First-principles data

According to r²SCAN, ScRhTe [F-43m] (elements: metals) (remark: another defect is cheaper) has an E_form of the lowest-energy stoichiometric antisite pair of 5.46 eV. At the r²SCAN level, FeCoAs [P-62m] (elements: metals) shows an E_form of the lowest-energy stoichiometric antisite pair of 0.40 eV. According to r²SCAN, LaSn [I41/amd, #141] has an E_form of the lowest-energy stoichiometric antisite pair of 3.42 eV. At the r²SCAN level, NiAg4O [R3m, #160] (elements: metals) shows an E_form of the lowest-energy stoichiometric antisite pair of 2.25 eV.